α-cristobalite SiO2(101) with 4.9 single silanols per nm², band of the Si-O stretch of O bonded to Si and Zn (mixed with the Zn-O stretch of O bonded to Si and Zn; one mode per cell) at the reacting site before the step Zn-O-H* + HfCl4 → Zn-O-HfCl3* + HCl (earlier: ZnMe2 binds at O-H and loses Me as CH4, then H2O replaces the grafted group's Me with OH, releasing CH4), 1.6 nm² cell | rev-vdW-DF2 (remark: such values missed their lab check in r2SCAN+rVV10) | harmonic wavenumber: 1042 cm-1
decomposition of surface-bound SiH<sub>4</sub> to surface-bound SiH<sub>3</sub> and H on Mo(321) with 10.8 coadsorbed F atoms per nm², in-plane cell area 1.11 nm² | harmonic transition-state theory on r2SCAN+rVV10//rev-vdW-DF2 (remark: the same calculation in rev-vdW-DF2 missed its lab check on clean surfaces' barriers; the saddle has no imaginary mode on a rigid slab; the layer rearranges into a higher form than its reference, and a lower one may exist) | log10 of the reaction probability per collision from the gas (300 °C, if the layer doesn't block it): 0.0
interstitial H in amorphous In-Hf-Zn oxide (In:Hf:Zn = 3:1:2), 145-atom sample no. 2, Fermi level at the conduction band minimum, against ½H2 | r2SCAN (remark: a learned potential made the glass; not checked against measurements; the trap may ionise in a larger cell) | formation energy at the most stable site (charge -1, as a hydroxyl beside two trapped electrons): 0.76 eV
a free-standing (101) film of 8 cation layers cut from monoclinic (P21/c) ZrO2, with 3 H2O taken up on each face per 42 Å² cell | r2SCAN+rVV10 (remark: not checked against measurements) | mean bond length of H2O bound to 1 cation (at the surface): 2.38 Å | mean Bader charge of H2O bound to 1 cation (at the surface): 0.02 e
interstitial rhenium within the layer of free-standing single-layer 2H-WSe<sub>2</sub> | HSE06 (remark: the same atoms are lower as another defect; a hybrid suits the metal reservoir poorly; not checked against measurements) | formation energy when neutral (from hcp Re): 5.98 eV
wurtzite AlN [#186], beryllium dopant on an aluminum site, total magnetic moment 1 μB for q = 0 and 0 μB for q = -1 | DD-r2SCAN (remark: such values missed their lab check) | vertical emission energy if radiative (electron capture at charge 0): 3.72 eV | vertical photoionization energy (hole release from charge 0): 2.93 eV
Mo<sub>3</sub>Al intermetallic [#223], indium dopant on a molybdenum site, rich limits from the elemental reference phases or the onset of spontaneous vacancy formation, neglecting secondary compound phases | r2SCAN (remark: not checked against measurements) | solution energy (Mo-rich, In from bulk In): 2.32 eV | solution energy (Al-rich, In from bulk In): 1.98 eV
Re [#194], substitutional palladium atom | r2SCAN | Bader charge of Pd: -0.52 e | magnetic moment of Pd: 0 μB | relaxation volume: -0.6 Å³ | shortest Pd-Re distance: 2.74 Å
α-Al<sub>2</sub>O<sub>3</sub>, defect pair of a hafnium dopant on an aluminum site and a nitrogen dopant on an oxygen site, most favourable atomic arrangement for each defect charge | HSE06 (remark: not checked against measurements) | relaxation volume (charge +1, Fermi level at the valence band top): 12.3 Å³ | relaxation volume (charge +1, Fermi level at the conduction band bottom): 20.5 Å³
the aqueous oxidation of the Si-Ge bond of SiH2(OH)-GeH3 (a cluster model of SiGe) by H2O2 with F⁻, 3 further explicit waters, etchant at 1 mol/L, its parts already together, multistep oxidation | ωB97M-V/SMD//B3LYP-D4 (remark: this method missed its lab check) | electronic energy of the product complex relative to the separated reactants: -507.9 kJ/mol
amorphous Ga-Zn oxide (Ga:Zn = 1:5), Zn atom (bonded to 4 O; 3.99 Å from the defect) at an O vacancy holding one H (charge -1; as H on metal; the missing O was bonded to 4 Zn; nearest metals Zn at 1.6 Å, Zn at 1.8 Å, Zn at 2.1 Å, Zn at 2.3 Å and Zn at 3.1 Å) | r2SCAN (remark: not checked against measurements; a learned potential made the glass; it may ionize in a larger cell; metals trap two of the electrons, and in HSE06 such forms are almost never as stable as charge +1; without the cell's charged background, about 0.2 eV higher per unit of positive charge; with the core hole its sign may differ) | initial-state Zn 1s binding-energy shift (relative to its element's mean in the defect-free film): -0.04 eV | initial-state Zn 1s binding-energy shift (relative to the same atom without the defect): 0.14 eV
aqueous species WO<sub>2</sub>(C<sub>4</sub>H<sub>3</sub>O<sub>5</sub>)(OH)²⁻, distorted octahedral, singlet, ligand bound by 1 alcohol O and 2 carboxyl O; ligand, in any protonation state: L-malate | B3LYP-D4/C-PCM with no outer waters | bond length from W to the ligand's alcohol O: 1.957 Å | bond length from W to the ligand's carboxyl O: 2.252 Å | bond length from W to oxo: 1.754 Å | bond length from W to hydroxide: 1.944 Å